Calculated properties

Crystal	Symmetry	Case	Theory	Remark	Result
abstraction reaction SiHCl₃ + SiH₃ → SiHCl₂ + SiH₃Cl in the gas phase	-	-	PW6B95-D3(BJ)//ωB97X-D3(BJ)	the same calculation in ωB97M-V missed its lab check on activation energies	activation enthalpy at 298 K (from separated reactants, doublet path) 60.7 kJ/mol
substitutional N at the O site in a-InGaZnO with In:Ga:Zn = 10:1:1	-	O site, originally CN = 3 with r(O–In) = 2.07, 2.10, 2.16 Å	HISS	a learned potential made the glass; not checked against measurements, and a related check on crystals missed; a single hole may be bound too weakly; one site in one model	effective correlation energy U 1.53 eV
wet-etch step in which HF in water breaks the Sc-N bond of the ScN cluster model Sc(OH)₂(H₂O)-NHSc(OH)₂(H₂O)	-	3 additional explicit water molecules, 1 M etchant, pathway in which the metal first binds the incoming group	ωB97M-V/SMD//B3LYP-D4	this method missed its lab check; includes the metal's uptake of water; the metal may hold too few waters; forms with a further bridge, which can be much lower, were left out	electronic energy of the reactant complex relative to the separated reactants -181.2 kJ/mol; electronic energy of the first transition state relative to the separated reactants (Sc-F forms) -127.6 kJ/mol; electronic energy of the intermediate relative to the separated reactants (with the bond whole and a new group other than water on the metal) -206.6 kJ/mol; electronic energy of the second transition state relative to the separated reactants (Sc-N breaks and H transfer) -131.8 kJ/mol; electronic energy of the product complex relative to the separated reactants -232.8 kJ/mol
Y/F co-substituted anatase TiO₂ with 2 Y on the Ti sublattice and 2 F on the O sublattice per 8 f.u.	-	lowest-energy configuration found, relaxed to zero stress, space group P1̄, parent anatase axes with a ≤ b, single domain at 0 K and constant strain	LDA	the same calculation in r2SCAN+rVV10 missed its lab check; the anatase cell is partly reconstructed	lowest principal static permittivity 26.7; middle principal static permittivity 40.7; highest principal static permittivity 58.2
the gas-phase dissociative electron attachment e⁻ + Se(iPr)Cl → Se(iPr) + Cl⁻	-	-	r2SCAN-D4//ωB97X-D3(BJ)	not checked against measurements	thermochemical threshold energy at 0 K -0.84 eV
freestanding rutile-type SnO₂ (P42/mnm) nanosheet with (001) faces and a thickness of 16 cation layers	-	uncovered surfaces	one-shot HSE06 on r2SCAN+rVV10 orbitals and geometries	not checked against measurements	surface energy (mean of both faces) 2.1 J/m2; energy relative to the bulk rutile (P42/mnm) phase 360.8 meV per cation
4H-SiC	P6₃mc	B on the C site, 4H structure, k site of the C sublattice, charge-neutral defect, 1 unpaired spin, mean over crystal directions	HSE06 (partly with r2SCAN force constants) + T-matrix and Boltzmann transport	the same calculation in r2SCAN missed its lab check; leaves out scattering by the defect's spin or reorientation; rough, as its electronic state depends on the k-points; the force constants are rough	lattice thermal conductivity at 300 K (1e17 defects/cm³) 469 W/(m K); lattice thermal conductivity at 300 K (1e18 defects/cm³) 450 W/(m K); lattice thermal conductivity at 300 K (1e19 defects/cm³) 353 W/(m K); lattice thermal conductivity at 300 K (1e20 defects/cm³) 178 W/(m K)
monoclinic HfO₂	-	complex formed by a Hf monovacancy and Si on the Hf site, charge -3, spin 1/2, about C1 symmetry, nucleus: Hf with 7 O at 2.04 to 2.24 Å, 2.21 Å from the atom with the most spin	DD-PBE0 on HSE06 geometries	-	net spin on the atom (in its Voronoi cell) -0.009 electrons
bixbyite In₂O₃	-	Cd on the In site, 24d site, 6-fold O coordination, mean distance 2.19 Å	r2SCAN	this charge state isn't settled	Bader charge of the Cd atom (defect charge +1) 1.42 e; Bader charge of the Cd atom (defect charge -1) 1.30 e
the aqueous cleavage of the Si-O bond of Si(OH)3-OSiH3 (a cluster model of SiO2) by water (helped by H3PO4)	-	3 further explicit waters, etchant at 1 mol/L, associative path	ωB97M-V/C-PCM//B3LYP-D4	this method missed its lab check	Gibbs energy barrier at 25 °C (largest rise from the reactants or any minimum reached first) 87.1 kJ/mol; log10 of the Eyring rate per bond in s⁻¹ (25 °C, 1 mol/L of etchant) -2.5
germanium-doped wurtzite GaN (18.8% of the cation sites) with 6.25% compensating cation vacancies	-	zero external stress, single Ga₃₆Ge₉N₄₈ SQS cell, lowest-lying free (unconstrained) switching path found, 48-f.u. cell	r2SCAN	not checked against measurements	switching barrier 89.4 meV per formula unit
dissociation of adsorbed HCOOH into adsorbed HCOO and H on Rh(111)	-	-	r2SCAN+rVV10//rev-vdW-DF2	not checked against measurements; the slab's lower magnetic state isn't used	reaction energy (each species adsorbed separately) -0.79 eV
a-SiO₂ (4.1 OH/nm²)	-	reaction C4H12NOSi* + H* → C4H13NOSi at a full inhibitor layer of bis(dimethylamino)dimethylsilane (bound by SiMe2(NMe2)2 + H* → SiC4H12N* + C2H7N; 2.1 per nm²), in-plane cell area 1.45 nm²	r2SCAN+rVV10	this method missed its lab check on layers' densities and losses; one patch of a glass that a learned potential made; the adsorbed product is no minimum; the slab has a lower form	reaction energy (to the adsorbed products) 1.81 eV; desorption energy of the gaseous product 0.62 eV
Ni	Fm-3m	vacancy of Ni, in the lowest form on its migration path	PBEsol	-	change in the total moment from the defect -0.4 μB
Ga single atom on defective free-standing 1H-WS₂ monolayer with a four-atom vacancy (1 W + 3 neighbouring S) cut from the upper side	-	-	rev-vdW-DF2 on r2SCAN+rVV10 geometries	the same calculation in r2SCAN+rVV10 missed its lab check	binding energy (at its deepest site, against the free atom, positive if bound) 2.68 eV; energy relative to the free atom (at the transition state for passing through) -1.97 eV; energy relative to an adatom on the pristine sheet (at its deepest site) -1.79 eV; energy relative to an adatom on the pristine sheet (at the transition state for passing through) -1.09 eV
SiI adsorbed at the Ru/Si-terminated (110) face of CsCl-type RuSi	-	-	rev-vdW-DF2	this method missed its lab check	formation energy (against SiH4(g), HI(g) and H2(g)) -1.61 eV